Calculated properties

r2SCAN+U predicts that Cu2NiF6 (C2/m) has a bulk elastic modulus of 95 GPa.
r2SCAN+U gives Ni3PtO6 (R3) a bulk elastic modulus of 195 GPa.